First-principles data

amorphous Si49Y30Al21 oxynitride with 18% N
functional: r²SCAN+rVV10
remark: a learned potential made the glass
isochoric specific heat capacity from harmonic phonons at 500 K: 0.754 J/g·K
isochoric specific heat capacity from harmonic phonons at 600 K: 0.795 J/g·K